[PBEsol] Pb5CdTe6 (lead cadmium telluride) (space group C2/m, monoclinic), ε_[100] = +2%, uniaxial: elastic strain energy = 1.813 meV atom⁻¹, applied uniaxial stress (σ > 0 for tension) = 0.898 GPa
[PBEsol] C4Ge3Si (space group P-43m, cubic), -1.5% biaxial strain parallel to (111): elastic strain energy = 8.651 meV atom⁻¹, mean in-plane stress σ_∥ (positive = tensile) = -8.160 GPa
[MACE-MPA-0 (machine-learned potential)] MoN (space group P63/mmc), +2% biaxial strain in the (0001) plane: elastic strain energy = 18.32 meV atom⁻¹, mean in-plane stress σ_∥ (positive = tensile) = 14.06 GPa
[PET-OMAD-S (machine-learned potential)] CuI2O2Sr2, free-standing 2D crystal, under an in-plane biaxial strain of -1%: elastic strain energy = 1.990 meV atom⁻¹, average in-plane stress σ_2D (+ tensile, − compressive) = -1.448 N/m
[PET-OMat-S (machine-learned potential)] PtNiGe2 (platinum nickel germanide) (space group Pmc21, orthorhombic), ε_[010] = -1.2%, uniaxial: elastic strain energy = 0.711 meV atom⁻¹, applied uniaxial stress (σ > 0 for tension) = -1.274 GPa
[PET-OMat-S (machine-learned potential)] Bi2Cu2InPd2Sn (space group P3m1, trigonal), +2.25% shear, axes [1-100] and [0001]: elastic strain energy = 0.969 meV atom⁻¹, shear stress = 0.669 GPa
[MACE-MPA-0 (machine-learned potential)] Ir-Rh-Pd compound IrRhPd2 (space group C2/m, monoclinic), uniaxially strained by -3% along [001], zero transverse strain: elastic strain energy = 19.02 meV atom⁻¹, applied uniaxial stress (σ > 0 for tension) = -14.51 GPa
[PET-OMAD-S (machine-learned potential)] HfTi3O8 (space group Pm), -1% biaxial strain in the (001) plane: elastic strain energy = 0.535 meV atom⁻¹, mean in-plane stress σ_∥ (positive = tensile) = -0.483 GPa
[CHGNet 0.3.0+D3(BJ) (machine-learned potential)] Hf2ZrS6 (hafnium zirconium sulfide) (space group P-3m1, trigonal), +4.5% shear, axes [11-20] and [1-100]: elastic strain energy = 3.546 meV atom⁻¹, shear stress = 1.176 GPa
[PBE] Ga2InN3 (gallium indium nitride) (space group P-3m1, trigonal), ε_[11-20] = +2%, uniaxial: elastic strain energy = 3.143 meV atom⁻¹, applied uniaxial stress (σ > 0 for tension) = 4.673 GPa
[SevenNet-0 (machine-learned potential)] AuSn2Sb2 (gold tin antimonide) (space group Aea2, orthorhombic), biaxially strained by +2% in the (001) plane, cell otherwise fixed: elastic strain energy = 5.722 meV atom⁻¹, mean in-plane stress σ_∥ (positive = tensile) = 1.489 GPa
[PBEsol] W2MoSi6 (space group C222), +1.5% biaxial strain in the (100) plane, other dimensions held: elastic strain energy = 10.34 meV atom⁻¹, mean in-plane stress σ_∥ (positive = tensile) = 8.123 GPa
[SevenNet-0+D3(BJ) (machine-learned potential)] GaAlAs2 (gallium aluminum arsenide) (space group P3m1, trigonal), biaxially strained by +2% in the (0001) plane, cell otherwise fixed: elastic strain energy = 8.914 meV atom⁻¹, mean in-plane stress σ_∥ (positive = tensile) = 2.972 GPa
[PBE+D3] InGaN2 (indium gallium nitride) (space group Pmc21, orthorhombic), ε_[001] = -1.5%, uniaxial: elastic strain energy = 2.154 meV atom⁻¹, applied uniaxial stress (σ > 0 for tension) = -3.359 GPa
[PET-OMat-S (machine-learned potential)] ScGaO3 (space group P63/mmc), +2.4% biaxial strain in the (11-20) plane, other dimensions held: elastic strain energy = 15.34 meV atom⁻¹, mean in-plane stress σ_∥ (positive = tensile) = 8.529 GPa
[PBE] ε-Ag3Sn (space group Pmmn), +0.75% biaxial strain in the (001) plane (remark: doubtful): elastic strain energy = 0.426 meV atom⁻¹